h-BN [P63/mmc, hexagonal], B_N center, at the measured lattice, charge -1, spin 1/2, about C3v symmetry, nucleus: B with 3 N at 1.45 Å, 2.87 Å from the atom with the most spin
functional: HSE06
remark: in a test radical the isotropic part was over 25% off the all-electron value
smallest-magnitude ¹¹B A-tensor principal component: 0.04 MHz
intermediate-magnitude principal value of the ¹¹B hyperfine tensor: -2.48 MHz
principal ¹¹B hyperfine coupling constant with the largest absolute value: -2.48 MHz
core-polarization contribution to the ¹¹B isotropic hyperfine coupling constant: 0.34 MHz

α-quartz SiO2 [P3221], B on Si's site next to Hf on Si's site, charge 0, spin 1/2, about C1 symmetry, nucleus: B with 4 O at 1.40 to 1.49 Å, part of the defect, 1.48 Å from the atom with the most spin
functional: HSE06
remark: in a test radical the isotropic part was over 25% off the all-electron value
smallest-magnitude ¹¹B A-tensor principal component: -17.2 MHz
intermediate-magnitude principal value of the ¹¹B hyperfine tensor: -19.5 MHz
principal ¹¹B hyperfine coupling constant with the largest absolute value: -26.7 MHz
core-polarization contribution to the ¹¹B isotropic hyperfine coupling constant: 1.47 MHz

GaN, Mn_Ga-B_Ga pair, charge 0, spin 2, about C1 symmetry, nucleus: B with 4 N at 1.62 to 1.68 Å, part of the defect, 3.14 Å from the atom with the most spin
functional: HSE06
remark: in a test radical the isotropic part was over 25% off the all-electron value
smallest-magnitude ¹¹B A-tensor principal component: 2.48 MHz
intermediate-magnitude principal value of the ¹¹B hyperfine tensor: 2.66 MHz
principal ¹¹B hyperfine coupling constant with the largest absolute value: 5.08 MHz
core-polarization contribution to the ¹¹B isotropic hyperfine coupling constant: -0.21 MHz

Si, Ni_i-B_Si pair, charge 0, spin 1/2, about Cs symmetry, nucleus: B with 4 Si at 2.07 to 2.17 Å and 1 Ni at 2.10 Å, part of the defect, 2.1 Å from the atom with the most spin
functional: HSE06
remark: in a test radical the isotropic part was over 25% off the all-electron value
smallest-magnitude ¹¹B A-tensor principal component: -1.72 MHz
intermediate-magnitude principal value of the ¹¹B hyperfine tensor: 3.76 MHz
principal ¹¹B hyperfine coupling constant with the largest absolute value: 8.33 MHz
core-polarization contribution to the ¹¹B isotropic hyperfine coupling constant: -4.66 MHz

zircon-type HfSiO4, F_O-B_Si pair, charge +1, spin 1/2, about Cs symmetry, nucleus: B with 3 O at 1.35 to 1.43 Å, part of the defect, 1.43 Å from the atom with the most spin
functional: HSE06
remark: in a test radical the isotropic part was over 25% off the all-electron value
smallest-magnitude ¹¹B A-tensor principal component: -19.3 MHz
intermediate-magnitude principal value of the ¹¹B hyperfine tensor: -30.3 MHz
principal ¹¹B hyperfine coupling constant with the largest absolute value: -34.7 MHz
core-polarization contribution to the ¹¹B isotropic hyperfine coupling constant: 2.24 MHz

MgO, Va_O-B_Mg pair, charge +2, spin 1/2, about Cs symmetry, nucleus: B with 3 O at 1.40 Å and 3 Mg at 2.44 to 2.45 Å, part of the defect, 4.87 Å from the atom with the most spin
functional: HSE06
remark: in a test radical the isotropic part was over 25% off the all-electron value
smallest-magnitude ¹¹B A-tensor principal component: -0.07 MHz
intermediate-magnitude principal value of the ¹¹B hyperfine tensor: -2.12 MHz
principal ¹¹B hyperfine coupling constant with the largest absolute value: -2.24 MHz
core-polarization contribution to the ¹¹B isotropic hyperfine coupling constant: 0.12 MHz